Simulation summary

According to DFT-r2SCAN, Co5Ni4Ag3 in Cm (remark: doubtful: it relaxed to a cell whose proportions differ from the given one's by over 8%) has an enthalpy of formation of 0.22 eV per atom. At the DFT-HSE06 level, Al₄Rh₆WMo in I4/mmm shows an enthalpy of formation of -0.95 eV per atom. At the DFT-PBEsol level, Nb6CP2 in C2/m shows an enthalpy of formation of -0.80 eV per atom. At the r2SCAN+rVV10 level, MnCr₂V in F4̄3m (remark: doubtful) shows an enthalpy of formation of -0.10 eV per atom. According to DFT-HSE06, InIr₂O₆ in P3̄1m (remark: doubtful: it includes the strain energy of another functional's geometry) has an enthalpy of formation of -0.84 eV per atom. According to DFT-HSE06, Cu8GaSi2 in Immm has an enthalpy of formation of -0.06 eV per atom. At the DFT-PBEsol level, Ir₅Ti₄Sc in P4/mmm shows an enthalpy of formation of -0.87 eV per atom. At the DFT-PBEsol level, NiCa₆As₂ in P6̄2m shows an enthalpy of formation of -0.64 eV per atom. According to HSE06+D3(BJ), a 2D sheet of PtNbS₂Se₂ in Pm (1-layer) (remark: doubtful: it includes the strain energy of another functional's geometry) has an enthalpy of formation of -0.49 eV per atom. According to DFT-r2SCAN, CdSn4Te5 in I4/mmm has an enthalpy of formation of -0.29 eV per atom. According to DFT-HSE06, SrYAuSe3 in Cmcm has an enthalpy of formation of -1.66 eV per atom. At the PET-OMAD-S (machine-learned potential) level, Al₆Cu₃Ir in P3m1 shows an enthalpy of formation of -0.38 eV per atom. At the r2SCAN+rVV10 level, FeCo4Pt6Cu in Pmm2 (remark: doubtful: it includes the strain energy of another functional's geometry) shows an enthalpy of formation of -0.18 eV per atom. At the DFT-r2SCAN level, Al₃GaInO₈ in Cm shows an enthalpy of formation of -2.56 eV per atom. At the rVV10 level, a 2D sheet of MoWZrS₆ in Cm (1-layer) shows an enthalpy of formation of -0.97 eV per atom. At the SevenNet-l3i5+D3(BJ) (machine-learned potential) level, a sheet of Mo2S3Te in C2/m (1 layer) shows an enthalpy of formation of -0.70 eV per atom. At the DFT-PBEsol level, GaAlNa₄F₁₀ in C2/m (remark: doubtful: it relaxed to a cell whose proportions differ from the given one's by over 8%) shows an enthalpy of formation of -2.98 eV per atom. At the DFT-HSE06 level, CoTiGe in P6₃mc (remark: doubtful: it includes the strain energy of another functional's geometry) shows an enthalpy of formation of -0.40 eV per atom. According to PET-OMAD-S (machine-learned potential), Lu3TeSe2H3 in R32 has an enthalpy of formation of -1.16 eV per atom. At the MACE-MPA-0 (machine-learned potential) level, Ir₂WNb₃Ta₄ in Amm2 shows an enthalpy of formation of -0.29 eV per atom. At the DFT-PBEsol level, VSc₂O₅ in I4̄ shows an enthalpy of formation of -3.17 eV per atom. At the HSE06+D3(BJ) level, Ga₆Se₅S in Cm (remark: doubtful: it includes the strain energy of another functional's geometry) shows an enthalpy of formation of -0.69 eV per atom. At the DFT-HSE06 level, HgSn₃Zn₂Mg₂Te₈ in C2 (remark: doubtful: it includes the strain energy of another functional's geometry) shows an enthalpy of formation of -0.38 eV per atom. At the DFT-r2SCAN level, Hg₅CdS₂Se₂Te₂ in C2 (remark: doubtful) shows an enthalpy of formation of -0.28 eV per atom.